Simulation summary

SrMg₂Pd in Cmcm, #63 | DFT-r2SCAN | net magnetic moment: 0.00 μB/atom
Fe₇Ti₅O₁₈ in P1, #1 | r2SCAN+U | net magnetic moment: 0.67 μB/atom
Ru₅Ir₃ in Pmm2, #25, (0 1 0) face | DFT-r2SCAN | surface energy: 2.76 J/m2
Ta4GaC3 in P63/mmc | DFT-PBEsol | theoretical band gap: 0.00 eV
Nb₃Be₃B in Cmcm, #63 | DFT-r2SCAN | density: 6.29 g/cm³ | energy above competing phases: 20 meV/atom | cohesive energy: 5.67 eV/atom | states at Fermi level: 0.46 per eV per atom
Li₅GaGe₂O₈ in P2₁, #4, (1 0 1̄) face | DFT-r2SCAN | surface energy: 0.93 J/m2
MoGa₂ in Fddd, #70, (0 0 1) face | the study of adsorption in HSE06 (starting from r2SCAN's structures) | adsorption energy of H by HSE06: -0.32 eV | adsorption energy of S by HSE06: -1.37 eV | adsorption energy of H less that of S by HSE06: 1.06 eV
TiS₂ in R3̄m, #166 | HSE06+D3 | net magnetic moment: 0.00 μB/atom
La4Ag3Ga in P4/mmm | DFT-r2SCAN | shear modulus: 19 GPa | Young's modulus: 51 GPa
Ho₂Ta₃Ge₄ in P2₁/c, #14 | DFT-r2SCAN | density: 11.66 g/cm³ | energy above competing phases: -61 meV/atom | states at Fermi level: 0.40 per eV per atom
tetragonal Mn₂B | DFT-r2SCAN | bulk modulus: 219 GPa
Ba₄Zr₃O₁₀ in I4/mmm, #139 | r2SCAN+rVV10 | volume: 15.6 Å³/atom
PdTe in R3̄m, #166, (0001) face | the study of adsorption in BEEF-vdW (on RPBE's structures) | spread of the adsorption energy of O over BEEF-vdW's ensemble: 0.13 eV | spread of the adsorption energy of OOH over BEEF-vdW's ensemble: 0.31 eV | spread of the adsorption energy of O less that of OOH over BEEF-vdW's ensemble: 0.20 eV
Th₅Pb₃Ge in P6₃/mcm, #193 | DFT-r2SCAN | formation energy: -0.62 eV/atom
Ba₄ZnO in C2/m, #12 | DFT-r2SCAN | largest atomic moment: 0.06 μB | magnetisation: 0.00 T | size of the spin polarisation at Fermi level: 0.00 %
scheelite-type HfSiO₄ | DFT-r2SCAN | theoretical band gap: 5.47 eV; vs measured: HfSiO4 (amorphous): band gap = 6.0 eV
C14 Mo₂Co₃Si, (101̄2) face, no spin | DFT-PBEsol | work function: 4.44 eV
Sn₁₅VTe₁₆ in Im3̄m, #229, (4 1 1) face | r2SCAN+rVV10 | surface energy: 0.40 J/m2
ordered Sc₀.₂₅Ga₀.₇₅N in Cm, #8, Cuᵢ | a hydrogen-like model (on r2SCAN's band mass) (remark: a hydrogen-like estimate) | defect's donor level by DD-RSH-CAM, below the conduction-band bottom: 0.03 eV
Tm₂PbTe in I4₁/amd, #141, (1 0 5) face | r2SCAN+rVV10 | work function: 3.90 eV
Mg23Al30 in R-3 | DFT-r2SCAN | formation energy: -0.01 eV/atom
Ti₇Se in Fm3̄m, #225 | DFT-r2SCAN | formation energy: -0.14 eV/atom
In₅P₃Te₃ in Pmm2, #25, (1 0 0) face | DFT-r2SCAN (remark: on the In2PTe2 side of (100), next to In and Te) | barrier to splitting gaseous H2 in r2SCAN: 0.549 eV | barrier to splitting adsorbed H2 in r2SCAN: 0.62 eV | transition-state energy for splitting H2 in r2SCAN: 0.55 eV | energy of H2's fragments side by side in r2SCAN: 0.28 eV
CuAu-ordered Ga2AsP in P-4m2 | G0W0@r2SCAN, before the exciton | theoretical band gap by G0W0, before the exciton: 2.04 eV